At the WC level, orthorhombic Co1 Ir2 W1 in Ama2 shows a density of states within about 0.2 eV of the Fermi level of 0.732 states/eV per atom.
According to rVV10, 1T-SiTe2 in P-3m1 (-1.5% uniaxial strain along [11-20]) has a density of states within about 0.2 eV of the Fermi level of 0.519 states/eV per atom, a mean Fermi velocity of 5.066 10⁵ m/s, an energy relative to the unstrained cell of 0.848 meV/atom and a uniaxial stress, positive in tension of -0.721 GPa.
At the AM05 level, rhombohedral Ca1 Se2 Y1 in R$\bar{3}$m shows a density of states within about 0.2 eV of the Fermi level of 0.355 states/eV per atom and a mean Fermi velocity of 6.460 10⁵ m/s.
At the GGA-PBEsol level, A15 V$_{3}$Ge in Pm$\bar{3}$n (+3.6% shear strain between [110] and [001]) shows a density of states within about 0.2 eV of the Fermi level of 1.467 states/eV per atom, an energy relative to the unstrained cell of 1.738 meV/atom and a shear stress of 1.827 GPa.
According to optB88-vdW, hexagonal Lu1 N2 Ta1 in P6$_{3}$/mmc has a density of states within about 0.2 eV of the Fermi level of 0.019 states/eV per atom.
According to GGA-PBEsol, Ge3Sn4C3 in R3m (at 2.5 GPa) has a density of states within about 0.2 eV of the Fermi level of 0.293 states/eV per atom.
At the r2SCAN+SOC level, tetragonal Ga8 Pb1 in I4/mmm (remark: doubtful) shows a density of states within about 0.2 eV of the Fermi level of 0.395 states/eV per atom.
At the r2SCAN+rVV10 level, tetragonal Pd1 Pt5 Ta4 in P4/mmm (+4.5% uniaxial strain along [100], other dimensions held) shows a density of states within about 0.2 eV of the Fermi level of 0.681 states/eV per atom and a uniaxial stress, positive in tension of 14.71 GPa.
At the r²SCAN level, orthorhombic Al1 B1 Ir2 in Cmcm (on the lattice of Ir2GaB) shows a density of states within about 0.2 eV of the Fermi level of 0.246 states/eV per atom.
According to GGA-PBEsol, hexagonal Pt1 Sc6 Te2 in P$\bar{6}$2m has a density of states within about 0.2 eV of the Fermi level of 1.212 states/eV per atom, a shear modulus (Hill average) of 31.39 GPa, a Young's modulus (Hill average) of 83.62 GPa, an elastic constant C11 of 117.9 GPa, an elastic constant C12 of 86.24 GPa and an elastic constant C13 of 55.74 GPa.
At the r²SCAN level, Ti3Ga4 in Immm (+2% uniaxial strain along [100], other dimensions held) shows a density of states within about 0.2 eV of the Fermi level of 0.506 states/eV per atom, an energy relative to the unstrained cell of 2.684 meV/atom and a uniaxial stress, positive in tension of 3.212 GPa.
According to r²SCAN, cubic Co1 Cu4 In1 in F$\bar{4}$3m (+0.8% biaxial strain in the (001) plane) (remark: doubtful: the average over energy may be far from the value at the Fermi level itself, and can even change the other way) has a density of states within about 0.2 eV of the Fermi level of 0.827 states/eV per atom.